DFT results

Crystal & Space group & System & Method & Remark & Substitution energy [eV] \\
\hline
Sn3PtS5Te3 & Cm & Al substituting for Sn (site 1 of 3), 1 in 6 & PET-OMAD-S (machine-learned potential) & doubtful: it includes the strain energy of another functional's geometry & -1.0 \\